DFT results

| Crystal | Symmetry | Functional | Result |
|---|---|---|---|
| orthorhombic Zn2RbAsH2 | #63 | r2SCAN + spin-orbit coupling | valence-band spin splitting 0.00 meV; coefficient α of the SOC-induced valence-band spin splitting 0.00 eV Å; SOC-induced conduction-band spin splitting 0.00 meV; coefficient α of the linear-in-k spin splitting in the conduction band 0.00 eV Å |
| monoclinic C2H6N6O2 | #9 | r2SCAN + spin-orbit coupling | valence-band spin splitting 0.00 meV; SOC-induced conduction-band spin splitting 0.00 meV |
| tetragonal Na2AsH | #107 | r2SCAN + spin-orbit coupling | valence-band spin splitting 0.00 meV; SOC-induced conduction-band spin splitting 0.00 meV; coefficient α of the linear-in-k spin splitting in the conduction band 0.14 eV Å |
| orthorhombic GaBO3 | #62 | r2SCAN + spin-orbit coupling | valence-band spin splitting 0.00 meV; coefficient α of the SOC-induced valence-band spin splitting 0.00 eV Å; SOC-induced conduction-band spin splitting 0.00 meV; coefficient α of the linear-in-k spin splitting in the conduction band 0.00 eV Å |
| SrSiO3 | R-3c | r2SCAN + spin-orbit coupling | valence-band spin splitting 0.00 meV; coefficient α of the SOC-induced valence-band spin splitting 0.00 eV Å; SOC-induced conduction-band spin splitting 0.00 meV; coefficient α of the linear-in-k spin splitting in the conduction band 0.00 eV Å |
| Sr2Sn | Fm-3m | r2SCAN + spin-orbit coupling | valence-band spin splitting 0.00 meV; coefficient α of the SOC-induced valence-band spin splitting 0.00 eV Å; SOC-induced conduction-band spin splitting 0.00 meV; coefficient α of the linear-in-k spin splitting in the conduction band 0.00 eV Å |
| ZrSe2I2 | C2/m | r2SCAN + spin-orbit coupling | valence-band spin splitting 0.00 meV; coefficient α of the SOC-induced valence-band spin splitting 0.00 eV Å; SOC-induced conduction-band spin splitting 0.00 meV; coefficient α of the linear-in-k spin splitting in the conduction band 0.00 eV Å |
| C26H40O2 | P-1 | r2SCAN + spin-orbit coupling | valence-band spin splitting 0.00 meV; coefficient α of the SOC-induced valence-band spin splitting 0.00 eV Å; SOC-induced conduction-band spin splitting 0.00 meV; coefficient α of the linear-in-k spin splitting in the conduction band 0.00 eV Å |
| cubic LuLiRb2Cl6 | #225 | r2SCAN + spin-orbit coupling | valence-band spin splitting 0.00 meV; coefficient α of the SOC-induced valence-band spin splitting 0.00 eV Å; CB split-off energy 0.18 eV; SOC-induced conduction-band spin splitting 0.00 meV; coefficient α of the linear-in-k spin splitting in the conduction band 0.00 eV Å |
| BaAg2Br4 | I-42d | r2SCAN + spin-orbit coupling | valence-band spin splitting 0.00 meV; SOC-induced conduction-band spin splitting 0.00 meV |
| Ta2Co2GaSb | I-42d | r2SCAN + spin-orbit coupling | valence-band spin splitting 0.00 meV; coefficient α of the SOC-induced valence-band spin splitting 0.13 eV Å; SOC-induced conduction-band spin splitting 0.00 meV |
| monoclinic Al4CaSi2O11 | #9 | r2SCAN + spin-orbit coupling | valence-band spin splitting 0.00 meV; SOC-induced conduction-band spin splitting 0.00 meV |